When MnV2O6 (C2/m) is measured, the formation enthalpy is -477.9 kcal/mol (powder, 298.15 K, from the elements, solution calorimetry). PBE predicts that manganese metavanadate (MnV2O6) in #139 has a formation energy of -2.2 eV/atom. r2SCAN predicts that LaPd3Pt2 in #44 has a formation energy of -0.6 eV/atom.